First-principles data

Compound  System  Functional  Remark  Result
a-In-Zn-O (cation ratio In:Zn = 2:1)  O atom (neighbours Zn at 2.09 Å (which has 4 O), In at 2.10 Å (3 O), In at 2.17 Å (6 O), In at 2.27 Å (6 O); 3.16 Å from the defect) at an O vacancy holding one H (charge 0; as H on metal; the missing O was bonded to 3 In; nearest metals In at 1.8 Å, In at 2.3 Å, In at 2.3 Å, Zn at 3.1 Å and In at 3.5 Å)  LAK on r2SCAN geometries  a learned potential made the glass; it may ionize in a larger cell; this form is never the stable one in HSE06  s-projected atomic spin population (PAW sphere) 0.004 electrons; spin-up minus spin-down p occupancy of the atom's PAW sphere 0.044 electrons
a-In-Ga-O (cation ratio In:Ga = 1:1)  In atom (neighbours O at 2.09, 2.10, 2.14, 2.21 and 2.30 Å; nearest metal Ga at 3.13 Å; 2.06 Å from the defect) at an O vacancy (charge +1; the missing O was bonded to 1 In and 2 Ga; nearest metals Ga at 1.6 Å, In at 2.1 Å, Ga at 2.8 Å, In at 3.4 Å and Ga at 3.5 Å)  DFT-r2SCAN  a learned potential made the glass  s-projected atomic spin population (PAW sphere) 0.029 electrons; spin-up minus spin-down p occupancy of the atom's PAW sphere 0.028 electrons; atomic d spin population ρ$_d$ within the PAW radius 0.013 electrons
a-InGaZnO (In:Ga:Zn = 2:1:1)  In atom (neighbours O at 2.05, 2.12, 2.12 and 2.14 Å; nearest metal Ga at 2.97 Å; 1.92 Å from the defect) at an O vacancy with one H 3.2 Å away (charge 0; as H on metal; the missing O was bonded to 2 Ga and 1 Zn; the metals nearest to the vacant site are Ga at 1.8 Å, In at 1.9 Å, Zn at 1.9 Å, Ga at 3.2 Å and Ga at 3.3 Å)  HSE06 on r2SCAN geometries  a learned potential made the glass; this form is never the stable one in HSE06  s-projected atomic spin population (PAW sphere) 0.030 electrons; spin-up minus spin-down p occupancy of the atom's PAW sphere 0.037 electrons; atomic d spin population ρ$_d$ within the PAW radius 0.016 electrons
a-InGaZnO (In:Ga:Zn = 1:1:2)  In atom (neighbours O at 2.06, 2.12, 2.14 and 2.37 Å; nearest metal Zn at 2.80 Å; 1.93 Å from the defect) with the most spin in its sphere at an O vacancy with one H 3.1 Å away (charge 0; as H on metal; the missing O was bonded to 2 Ga and 1 Zn; the metals nearest to the vacant site are In at 1.9 Å, Zn at 2.2 Å, Ga at 2.7 Å, In at 3.0 Å and Ga at 3.1 Å)  HSE06 on r2SCAN geometries  a learned potential made the glass; it may ionize in a larger cell; this form is never the stable one in HSE06  s-projected atomic spin population (PAW sphere) 0.153 electrons; spin-up minus spin-down p occupancy of the atom's PAW sphere 0.076 electrons; atomic d spin population ρ$_d$ within the PAW radius 0.010 electrons
a-Ga-Zn-O (cation ratio Ga:Zn = 2:1)  Zn atom (neighbours O at 1.86, 1.88 and 1.91 Å; nearest metal Ga at 3.10 Å; 2.3 Å from the defect) at an O vacancy (charge +1; the missing O was bonded to 2 Ga and 1 Zn; nearest metals Ga at 1.7 Å, Zn at 2.3 Å, Ga at 3.1 Å, Ga at 3.3 Å and Ga at 3.4 Å)  LAK on r2SCAN geometries  a learned potential made the glass; it may ionize in a larger cell; this form is never the stable one in HSE06  s-projected atomic spin population (PAW sphere) 0.001 electrons; spin-up minus spin-down p occupancy of the atom's PAW sphere 0.003 electrons; atomic d spin population ρ$_d$ within the PAW radius 0.008 electrons
a-InGaZnO (In:Ga:Zn = 5:1:3)  In atom (neighbours O at 2.11, 2.16, 2.17, 2.18, 2.29 and 2.30 Å; nearest metal Zn at 3.25 Å; 5.13 Å from the defect) at an O vacancy with one H 2.3 Å away (charge 0; as H on metal; the missing O was bonded to 3 In and 1 Zn; the metals nearest to the vacant site are In at 1.9 Å, In at 2.0 Å, In at 2.7 Å, Zn at 2.7 Å and In at 3.4 Å)  DFT-r2SCAN  a learned potential made the glass; the structure isn't a minimum in HSE06; this form is never the stable one in HSE06  s-projected atomic spin population (PAW sphere) 0.003 electrons; spin-up minus spin-down p occupancy of the atom's PAW sphere 0.002 electrons; atomic d spin population ρ$_d$ within the PAW radius 0.001 electrons
amorphous In-Ga-Zn oxide (In:Ga:Zn = 1:3:6)  O atom (neighbours Ga at 1.83 Å (which has 4 O), Ga at 2.00 Å (4 O), In at 2.22 Å (6 O); 5.35 Å from the defect) at an O vacancy holding one H (charge 0; as H on metal; the missing O was bonded to 1 Ga and 3 Zn; nearest metals Zn at 1.5 Å, Ga at 2.0 Å, Zn at 2.5 Å, Ga at 3.1 Å and Zn at 3.1 Å)  HSE06 on r2SCAN geometries  a learned potential made the glass; this form is never the stable one in HSE06  s-projected atomic spin population (PAW sphere) 0.005 electrons; spin-up minus spin-down p occupancy of the atom's PAW sphere 0.051 electrons
amorphous InGaZnO$_4$ cooled from the melt at 3 K/ps  O atom (neighbours Ga at 1.89 Å (which has 5 O), In at 2.14 Å (6 O), In at 2.24 Å (4 O), In at 2.28 Å (6 O); 2.93 Å from the defect) at an O vacancy holding one H (charge 0; as H on metal; the missing O was bonded to 2 In and 1 Zn; nearest metals In at 1.9 Å, In at 2.1 Å, Zn at 2.1 Å, Ga at 3.3 Å and Zn at 3.4 Å)  HSE06 on r2SCAN geometries  a learned potential made the glass; it may ionize in a larger cell; this form is never the stable one in HSE06  s-projected atomic spin population (PAW sphere) 0.007 electrons; spin-up minus spin-down p occupancy of the atom's PAW sphere 0.032 electrons
a-InGaZnO (In:Ga:Zn = 1:2:1)  O atom (neighbours Zn at 1.91 Å (which has 4 O), Ga at 1.94 Å (4 O), Zn at 2.14 Å (5 O), In at 2.15 Å (6 O); 3.27 Å from the defect) at an O vacancy with two H 2.4 and 2.7 Å away (charge +1; as H2; the missing O was bonded to 1 In, 1 Ga and 1 Zn; the metals nearest to the vacant site are Ga at 2.0 Å, Zn at 2.0 Å, In at 2.9 Å, Ga at 3.1 Å and Ga at 3.2 Å)  DFT-r2SCAN  a learned potential made the glass; this form is never the stable one in HSE06  s-projected atomic spin population (PAW sphere) 0.003 electrons; spin-up minus spin-down p occupancy of the atom's PAW sphere 0.039 electrons
amorphous Ga-Zn oxide (Ga:Zn = 1:1)  Ga atom (neighbours O at 1.84, 1.84 and 1.87 Å; nearest metal Ga at 3.02 Å; 2.84 Å from the defect) with the most spin in its sphere at an O vacancy holding one H (charge 0; as H on metal; the missing O was bonded to 2 Ga and 2 Zn; nearest metals Zn at 1.8 Å, Ga at 2.1 Å, Zn at 2.6 Å, Ga at 2.8 Å and Zn at 3.1 Å)  LAK on r2SCAN geometries  a learned potential made the glass; it may ionize in a larger cell; this form is never the stable one in HSE06  s-projected atomic spin population (PAW sphere) 0.133 electrons; spin-up minus spin-down p occupancy of the atom's PAW sphere 0.091 electrons; atomic d spin population ρ$_d$ within the PAW radius 0.001 electrons
amorphous In-Ga-Zn oxide (In:Ga:Zn = 2:1:2)  Ga atom (neighbours O at 1.84, 1.90, 1.93 and 1.98 Å; H at 1.89 Å; nearest metal Zn at 2.89 Å; 1.89 Å from the defect) at an O vacancy holding one H (charge 0; as H on metal; the missing O was bonded to 2 In and 1 Ga; nearest metals Ga at 1.6 Å, In at 1.7 Å, Ga at 3.3 Å, In at 3.4 Å and Zn at 3.5 Å)  LAK on r2SCAN geometries  a learned potential made the glass; it may ionize in a larger cell; this form is never the stable one in HSE06  s-projected atomic spin population (PAW sphere) 0.002 electrons; spin-up minus spin-down p occupancy of the atom's PAW sphere 0.006 electrons; atomic d spin population ρ$_d$ within the PAW radius 0.004 electrons
a-InGaZnO (In:Ga:Zn = 4:1:1)  In atom (neighbours O at 2.04, 2.08, 2.15, 2.17 and 2.19 Å; nearest metal Ga at 2.99 Å; 4.38 Å from the defect) at an O vacancy with one H 3.5 Å away (charge 0; as H on metal; the missing O was bonded to 2 In, 1 Ga and 1 Zn; the metals nearest to the vacant site are Zn at 1.9 Å, In at 1.9 Å, Zn at 2.7 Å, In at 2.7 Å and In at 3.5 Å)  LAK on r2SCAN geometries  a learned potential made the glass; it may ionize in a larger cell; this form is never the stable one in HSE06  s-projected atomic spin population (PAW sphere) 0.002 electrons; spin-up minus spin-down p occupancy of the atom's PAW sphere 0.001 electrons; atomic d spin population ρ$_d$ within the PAW radius 0.000 electrons
a-InGaZnO (In:Ga:Zn = 2:3:1)  O atom (neighbours Ga at 1.82 Å (which has 3 O), Zn at 2.00 Å (4 O), In at 2.11 Å (5 O); 2.86 Å from the defect) at an O vacancy holding one H (charge 0; as H on metal; the missing O was bonded to 1 In, 2 Ga and 1 Zn; nearest metals Ga at 1.9 Å, Zn at 2.1 Å, Ga at 2.5 Å, In at 2.7 Å and Ga at 3.3 Å)  LAK on r2SCAN geometries  a learned potential made the glass; it may ionize in a larger cell; this form is never the stable one in HSE06  s-projected atomic spin population (PAW sphere) 0.006 electrons; spin-up minus spin-down p occupancy of the atom's PAW sphere 0.038 electrons
amorphous In-Ga oxide (In:Ga = 1:2)  In atom (neighbours O at 2.06, 2.10, 2.14, 2.18 and 2.28 Å; nearest metal Ga at 3.06 Å; 3.8 Å from the defect) at an O vacancy holding one H (charge 0; as H on metal; the missing O was bonded to 4 In; nearest metals In at 2.0 Å, In at 2.3 Å, In at 2.4 Å, Ga at 3.4 Å and Ga at 3.6 Å)  HSE06 on r2SCAN geometries  a learned potential made the glass; it may ionize in a larger cell; this form is never the stable one in HSE06  s-projected atomic spin population (PAW sphere) 0.013 electrons; spin-up minus spin-down p occupancy of the atom's PAW sphere 0.001 electrons; atomic d spin population ρ$_d$ within the PAW radius 0.001 electrons
a-In-Zn-O (cation ratio In:Zn = 1:3)  Zn atom (neighbours O at 1.96, 1.99 and 2.04 Å; nearest metal Zn at 2.79 Å; 5.29 Å from the defect) with the most spin in its sphere at an O vacancy holding one H (charge 0; as H on metal; the missing O was bonded to 4 Zn; nearest metals Zn at 1.9 Å, Zn at 2.1 Å, Zn at 2.1 Å, Zn at 2.7 Å and Zn at 3.3 Å)  HSE06 on r2SCAN geometries  a learned potential made the glass; the structure isn't a minimum in HSE06; it may ionize in a larger cell; this form is never the stable one in HSE06  s-projected atomic spin population (PAW sphere) 0.098 electrons; spin-up minus spin-down p occupancy of the atom's PAW sphere 0.065 electrons; atomic d spin population ρ$_d$ within the PAW radius -0.005 electrons
a-InGaZnO (In:Ga:Zn = 1:4:1)  Ga atom (neighbours O at 1.86, 1.88, 1.90, 2.05 and 2.10 Å; nearest metal Zn at 3.08 Å; 4.56 Å from the defect) at an O vacancy with one H 3.7 Å away (charge 0; as H on metal; the missing O was bonded to 3 Ga; the metals nearest to the vacant site are Ga at 1.5 Å, Zn at 2.1 Å, Ga at 2.6 Å, Ga at 3.1 Å and In at 4.0 Å)  DFT-r2SCAN  a learned potential made the glass; this form is never the stable one in HSE06  s-projected atomic spin population (PAW sphere) 0.001 electrons; spin-up minus spin-down p occupancy of the atom's PAW sphere 0.001 electrons; atomic d spin population ρ$_d$ within the PAW radius 0.001 electrons